Simulation summary

compound, case, functional, remark, log10 of the attempt frequency for reaction from the adsorbed state in s⁻¹ at 250 °C, log10(k/s⁻¹) from the adsorbed state at 250 °C
bare Ru(0001), "reaction [C2H5O]* + Ru(EtCp)(dmpd) → dmpd* + [C2H5O]Ru(EtCp) (Ru(EtCp)(dmpd) = (2,4-dimethylpentadienyl)(ethylcyclopentadienyl)ruthenium) at a full inhibitor layer of ethanol (bound by EtOH → C2H5O* + ½ H2; 5.7 per nm²), 1.57 nm² cell, gas at 10 Pa", transition-state theory on r2SCAN+rVV10, "not checked against measurements; a higher saddle may lie on the way; an inhibitor lifts off the surface, over an unknown barrier; from a constrained structure, not a true saddle; with estimated vibrations", 14.0, -13.2
"W (110), bare", "reaction Hf(MeCp)2Me2 → Hf(MeCp)Me2* + MeCp* (Hf(MeCp)2Me2 = dimethylbis(methylcyclopentadienyl)hafnium) at a full inhibitor layer of butanethiol (bound by BuSH → C4H9S* + ½ H2; 6.1 per nm²), less one molecule per cell,, at a gas pressure of 10 Pa, in a 1.48 nm² simulation cell", transition-state theory on r2SCAN+rVV10, "not checked against measurements; from a constrained structure, not a true saddle; the inhibitors move aside, over an unknown barrier; the reference layer relaxed to a lower form; with estimated vibrations", 11.3, -47.3